First-principles data

When orthorhombic K2LiLuAs2 (potassium lithium lutetium arsenide) (space group Ibam) is calculated with r2SCAN+rVV10, the electron density of states mass is 2.4 m_e, the effective density of conduction states at 300 K is 9.3e+19 per cm³, the distance to the next conduction band is 0.26 eV, the hole mass is 0.84 m_e, the hole density of states mass is 1.6 m_e and the effective density of valence states at 300 K is 5.2e+19 per cm³.

We ran r²SCAN on orthorhombic intermetallic SrCu (space group Pnma) and found that its mean Bader basin volume (Sr) is 23.9 Å³ and its mean Bader basin volume (Cu) is 32.6 Å³.

When tetragonal intermetallic La2PtCu3Ga4 (space group P-4m2) is calculated with r²SCAN, the absorption of a small sphere in water (400 to 700 nm) is 25 μm²/μm³ and the absorption of a small sphere in water (700 to 1350 nm) is 5.2 μm²/μm³.

We ran r2SCAN+rVV10 on orthorhombic AgBaLaSTe2 (space group Cmcm) and found that its mean Bader charge (Ag) is 0.11 e, its mean Bader charge (Ba) is 1.44 e, its mean Bader charge (La) is 1.78 e, its mean Bader charge (Te) is -1.07 e and its mean Bader charge (S) is -1.19 e.

When rhombohedral AsInSeZn (space group R3m) is calculated with r2SCAN+rVV10 shifted to the HSE06 gap, the refractive index at 589 nm (across c) is 3.17 and the refractive index at 589 nm (along c) is 3.16.

When tetragonal intermetallic La2Ni4GaSn3 (space group P-4m2) is calculated with r²SCAN, the reflectance (450 nm) is 42 %, the reflectance (550 nm) is 43 %, the reflectance (633 nm) is 49 % and the reflectance (650 nm) is 51 %.

When monoclinic OSb2Sr4 (space group P21/m) is calculated with r2SCAN+rVV10, the electron density of states mass is 0.27 m_e, the effective density of conduction states at 300 K is 3.5e+18 per cm³, the distance to the next conduction band is 0.10 eV, the hole mass is 0.51 m_e, the hole density of states mass is 0.79 m_e and the effective density of valence states at 300 K is 1.8e+19 per cm³.

We ran r2SCAN+rVV10 on monoclinic C8H13N3O5 (space group P21) and found that its nearest neighbours (H–O) is 0.98 Å, its nearest neighbours (H–N) is 1.04 Å, its nearest neighbours (C–H) is 1.09 Å, its nearest neighbours (C–O) is 1.22 Å and its nearest neighbours (C–N) is 1.36 Å.